When Sn5MgO6 [P4mm] is calculated with rev-vdW-DF2, the orientationally averaged effective hole mass (harmonic average) is 1.321 m₀.
When ordered Mg0.4Zn0.6S0.6Se0.4 [R3m] is calculated with DFT-LDA, the orientationally averaged effective hole mass (harmonic average) is 0.404 m₀.
We ran GGA-PBEsol on Mg5ZnS6 (magnesium zinc sulfide) [C2/m] (remark: doubtful) and found that its orientationally averaged effective hole mass (harmonic average) is 0.744 m₀.
When NaCa4AsO3 [P-6m2] is calculated with r²SCAN, the orientationally averaged effective hole mass (harmonic average) is 2.492 m₀.
We ran GGA-PBE on La4AgGaO8 (lanthanum silver gallium oxide) [C2/m] (remark: doubtful) and found that its orientationally averaged effective hole mass (harmonic average) is 0.936 m₀.
When normal spinel Mg2TiO4 is calculated with rev-vdW-DF2 (remark: doubtful), the orientationally averaged effective hole mass (harmonic average) is 1.763 m₀.
When In2Ga2Al3Sb7 (indium gallium aluminum antimonide) [I-4m2] is calculated with GGA-PBE (remark: doubtful: the gap is so narrow that the bands may be inverted), the orientationally averaged effective hole mass (harmonic average) is 0.042 m₀.
We ran rVV10 on CdSnO2 [Cmc21] (remark: doubtful: the gap is so narrow that the bands may be inverted) and found that its orientationally averaged effective hole mass (harmonic average) is 0.655 m₀.
When ordered K0.4Na0.6Br [I4/mmm] is calculated with GGA-PBEsol (remark: doubtful), the orientationally averaged effective hole mass (harmonic average) is 1.549 m₀.
We ran PW91 on GeTiO4 [Cmmm] and found that its orientationally averaged effective hole mass (harmonic average) is 1.714 m₀.
We ran GGA-PBEsol on SrLaGaO4 (strontium lanthanum gallium oxide) [I4mm] (+1.5% biaxial strain in the (110) plane) (remark: doubtful) and found that its orientationally averaged effective hole mass (harmonic average) is 1.252 m₀.
When K2SnCl6 (potassium tin chloride) [P2_1/c] is calculated with r²SCAN (remark: doubtful), the orientationally averaged effective hole mass (harmonic average) is 3.264 m₀.
When ZrTiO4 [Pmn21] (-1% biaxial strain in the (001) plane) is calculated with GGA-PBE (remark: doubtful), the orientationally averaged effective hole mass (harmonic average) is 3.553 m₀.
We ran DFT-LDA on Mg4S2SeTe [P3m1] and found that its orientationally averaged effective hole mass (harmonic average) is 0.440 m₀.
We ran PBE+D3 on InGa2N3 (indium gallium nitride) [Cm] (-3% uniaxial strain along [010]) (remark: doubtful) and found that its orientationally averaged effective hole mass (harmonic average) is 0.252 m₀.
We ran GGA-PBEsol on CdHgZnS3 (cadmium mercury zinc sulfide) [Imm2] and found that its orientationally averaged effective hole mass (harmonic average) is 0.198 m₀, its GH is 20.67 GPa, its Hill Young's modulus EH is 56.15 GPa, its isotropic Poisson ratio (VRH) is 0.358 and its vL (polycrystal) is 4.051 km/s.